α-cristobalite SiO₂ (101) with silanol number α_OH = 4.9 nm⁻² (single silanols), N atom (in C8H21HfN2O; bonded to 2 C and Hf; one of 2 alike) of the adsorbed product of the step O-Hf(NEt2)3* + H2O → O-Hf(NEt2)2(OH)* + HNEt2 (earlier: Hf(NEt2)4 binds at O-H and loses NEt2 as HNEt2), adsorbate coverage of 0.61 per nm² / r2SCAN ΔSCF on r2SCAN+rVV10 geometries (remark: its lab check passed, but had no case like this; the product may have lower forms) / core-level N 1s binding energy (from the vacuum level of the adsorbate-free surface, calibrated to one measured line): 402.57 eV
(0001)-oriented β-Si₃N₄ with surface concentrations of 6.0 × 10¹⁴ NH₂/cm² and 6.0 × 10¹⁴ NH/cm², surface N atom (bonded to H and Si, and to B of the adsorbate; donating an H bond to N; level with the adsorbate-free surface's top heavy atom) beside the adsorbed product of the step N-BCl2* + NH3 → N-BCl(NH2)* + HCl (earlier: BCl3 binds at N-H and loses Cl as HCl), adsorbate coverage of 0.67 per nm² / PBEsol ΔSCF on r2SCAN+rVV10 geometries (remark: its lab check passed, but had no case like this; the product may have lower forms) / core-level N 1s binding energy (from the vacuum level of the adsorbate-free surface, calibrated to one measured line): 401.56 eV / core-level N 1s binding-energy shift (relative to the substrate's own line): 1.01 eV